Simulation summary

At the r2SCAN meta-GGA level, AgCdLiO2 (P3m1, no. 156) (lattice parameters set to NaLiCdO2 values) shows an average nearest-neighbour interatomic distance of 2.141 Å and a ⟨d⟩ from the Ag site to its 9 NNs of 2.524 Å.
At the HSE06 hybrid DFT level, InLaSe2 (R3m, no. 160) (lattice parameters set to YInSe2 values) shows an average nearest-neighbour interatomic distance of 3.006 Å and a ⟨d⟩ from the La site to its 6 NNs of 2.956 Å.
At the r2SCAN meta-GGA level, MgNScZr2 (P4/mmm, no. 123) (lattice parameters set to ScZr2ZnN values) shows an average nearest-neighbour interatomic distance of 2.381 Å and a ⟨d⟩ from the Mg site to its 12 NNs of 3.119 Å.
According to r2SCAN meta-GGA, GeAs2 (Pa-3) (on the lattice of SiAs2) has an average nearest-neighbour interatomic distance of 2.415 Å and a ⟨d⟩ from the Ge site to its 6 NNs of 2.538 Å.
At the r2SCAN meta-GGA level, AsGaSSe3 (P1, no. 1) (lattice parameters set to GaPSSe3 values) shows an average nearest-neighbour interatomic distance of 2.275 Å and a ⟨d⟩ from the As site to its 4 NNs of 2.294 Å.
At the r2SCAN meta-GGA level, MoO8V2 (Cmm2, no. 35) (uniaxial ε_[001] = +2%, ε_⊥ = 0) shows an average nearest-neighbour interatomic distance of 1.719 Å, a shortest V–X distance (X in the first shell) of 1.578 Å and a longest V–neighbour distance in the first coordination sphere of 2.007 Å.
At the r2SCAN meta-GGA level, Mo3W (Pm-3n, no. 223) (lattice parameters set to Ta3W values) shows an average nearest-neighbour interatomic distance of 2.686 Å and a ⟨d⟩ from the Mo site to its 14 NNs of 3.032 Å.
At the r2SCAN meta-GGA level, chalcopyrite silver aluminum telluride (under biaxial strain of +1.6% in the (110) plane, other dimensions fixed) shows an average nearest-neighbour interatomic distance of 2.698 Å, a shortest Al–X distance (X in the first shell) of 2.655 Å and a longest Al–neighbour distance in the first coordination sphere of 2.662 Å.
At the r2SCAN meta-GGA level, AgAu4Sn3 (Pmm2, no. 25) (uniaxial ε_[001] = +2%, ε_⊥ = 0) shows an average nearest-neighbour interatomic distance of 2.821 Å, a shortest Ag–X distance (X in the first shell) of 2.849 Å and a longest Ag–neighbour distance in the first coordination sphere of 2.856 Å.
At the r2SCAN meta-GGA level, calcite calcium carbonate (under biaxial strain of +2.25% in the (10-10) plane, other dimensions fixed) shows an average nearest-neighbour interatomic distance of 1.513 Å, a shortest Ca–X distance (X in the first shell) of 2.388 Å and a longest Ca–neighbour distance in the first coordination sphere of 2.415 Å.
According to r2SCAN meta-GGA, HfNiCuIn (F-43m) (-3% biaxial strain in the (001) plane, other dimensions held) has an average nearest-neighbour interatomic distance of 2.667 Å, a shortest Ni–X distance (X in the first shell) of 2.667 Å and a longest Ni–neighbour distance in the first coordination sphere of 2.667 Å.
At the r2SCAN meta-GGA level, InRuZnZr (F-43m, no. 216) (lattice parameters set to ZrCoZnIn values) shows an average nearest-neighbour interatomic distance of 2.757 Å and a ⟨d⟩ from the Ru site to its 8 NNs of 2.757 Å.
At the DFT (PBEsol) level, Cd2SeSn4Te5 (P3m1, no. 156) (lattice parameters set to Sn4Ge2SeTe5 values) shows an average nearest-neighbour interatomic distance of 3.028 Å and a ⟨d⟩ from the Cd site to its 6 NNs of 2.975 Å.
According to r2SCAN meta-GGA, In3GaPSb3 (Pm) (+4.5% shear strain between [001] and [010]) has an average nearest-neighbour interatomic distance of 2.628 Å, a shortest P–X distance (X in the first shell) of 2.450 Å and a longest P–neighbour distance in the first coordination sphere of 2.686 Å.
At the r2SCAN meta-GGA level, CaCuGe (P-6m2, no. 187) (lattice parameters set to SrCuGe values) shows an average nearest-neighbour interatomic distance of 2.720 Å and a ⟨d⟩ from the Ca site to its 12 NNs of 3.350 Å.
According to r2SCAN meta-GGA, Cd3Se2Sn3Te4 (C2/m, no. 12) (lattice parameters set to Pb3Sn3Se2Te4 values) has an average nearest-neighbour interatomic distance of 2.977 Å and a ⟨d⟩ from the Cd site to its 6 NNs of 3.119 Å.
At the r2SCAN meta-GGA level, L12 InPt3 (Pm-3m, no. 221) (under biaxial strain of +1.6% in the (111) plane, other dimensions fixed) shows an average nearest-neighbour interatomic distance of 2.854 Å, a shortest In–X distance (X in the first shell) of 2.854 Å and a longest In–neighbour distance in the first coordination sphere of 2.884 Å.
According to HSE06 hybrid DFT, AlGa2N2P (Imm2, no. 44) (under biaxial strain of +1.5% in the (100) plane, other dimensions fixed) has an average nearest-neighbour interatomic distance of 2.010 Å, a shortest Ga–X distance (X in the first shell) of 1.987 Å and a longest Ga–neighbour distance in the first coordination sphere of 2.036 Å.
At the r2SCAN meta-GGA level, Hf2Ge (I4/mcm) (-3% biaxial strain in the (001) plane, other dimensions held) shows an average nearest-neighbour interatomic distance of 2.719 Å, a shortest Hf–X distance (X in the first shell) of 2.759 Å and a longest Hf–neighbour distance in the first coordination sphere of 3.427 Å.
At the r2SCAN meta-GGA level, Ag8CuNi (Cmmm) (+3% biaxial strain in the (001) plane, other dimensions held) shows an average nearest-neighbour interatomic distance of 2.773 Å, a shortest Cu–X distance (X in the first shell) of 2.690 Å and a longest Cu–neighbour distance in the first coordination sphere of 2.900 Å.
According to HSE06 hybrid DFT, AlCuMg2Se4 (I-42m, no. 121) (under biaxial strain of +3% in the (100) plane, other dimensions fixed) has an average nearest-neighbour interatomic distance of 2.496 Å, a shortest Se–X distance (X in the first shell) of 2.436 Å and a longest Se–neighbour distance in the first coordination sphere of 2.616 Å.
At the r2SCAN meta-GGA level, AgScSe2 (C2/m, no. 12) (lattice parameters set to ScAgS2 values) shows an average nearest-neighbour interatomic distance of 2.533 Å and a ⟨d⟩ from the Se site to its 5 NNs of 2.675 Å.
At the r2SCAN meta-GGA level, AlGa4P2Sb3 (R3m, no. 160) (lattice parameters set to Ga4AlP2As3 values) shows an average nearest-neighbour interatomic distance of 2.365 Å and a ⟨d⟩ from the Sb site to its 4 NNs of 2.483 Å.
According to HSE06 hybrid DFT, HgMgTe4Zn2 (P3m1, no. 156) (under biaxial strain of -3% in the (0001) plane, other dimensions fixed) has an average nearest-neighbour interatomic distance of 2.659 Å, a shortest Te–X distance (X in the first shell) of 2.624 Å and a longest Te–neighbour distance in the first coordination sphere of 2.766 Å.
At the r2SCAN meta-GGA level, VTa2 (P-3m1) (on the lattice of VMo2) shows an average nearest-neighbour interatomic distance of 2.655 Å and a ⟨d⟩ from the Ta site to its 8 NNs of 2.685 Å.
At the HSE06 hybrid DFT level, Ba3HfO9Zr2 (P-3m1, no. 164) (shear strain of +1.12% between the [0001] and [11-20] directions) shows an average nearest-neighbour interatomic distance of 2.260 Å, a shortest O–X distance (X in the first shell) of 2.079 Å and a longest O–neighbour distance in the first coordination sphere of 2.106 Å.
At the r2SCAN meta-GGA level, CdGeO4SnZn (Pm, no. 6) (shear strain of +4.5% between the [010] and [001] directions) shows an average nearest-neighbour interatomic distance of 1.999 Å, a shortest Ge–X distance (X in the first shell) of 1.932 Å and a longest Ge–neighbour distance in the first coordination sphere of 2.577 Å.
According to r2SCAN meta-GGA, Pt3Sn (P6_3/mmc, no. 194) (lattice parameters set to Ni3Sn values) has an average nearest-neighbour interatomic distance of 2.591 Å and a ⟨d⟩ from the Pt site to its 12 NNs of 2.607 Å.
At the r2SCAN meta-GGA level, alpha-silicon nitride (P31c, no. 159) (shear strain of +6.75% between the [0001] and [11-20] directions) shows an average nearest-neighbour interatomic distance of 1.725 Å, a shortest Si–X distance (X in the first shell) of 1.702 Å and a longest Si–neighbour distance in the first coordination sphere of 1.767 Å.
According to r2SCAN meta-GGA, Cd3SeC3 (P-6m2) (on the lattice of Ca3SeC3) has an average nearest-neighbour interatomic distance of 2.135 Å and an average first-shell bond length around the Cd site of 2.762 Å.
At the rVV10 level, SSe3Ti2 (Pm, no. 6) (uniaxial ε_[100] = +3%, ε_⊥ = 0) shows an average nearest-neighbour interatomic distance of 2.510 Å, a shortest Se–X distance (X in the first shell) of 2.573 Å and a longest Se–neighbour distance in the first coordination sphere of 2.610 Å.
At the DFT (PBEsol) level, NiAs-type chromium(II) sulfide (lattice parameters set to NbS values) shows an average nearest-neighbour interatomic distance of 2.500 Å and a ⟨d⟩ from the Cr site to its 6 NNs of 2.500 Å.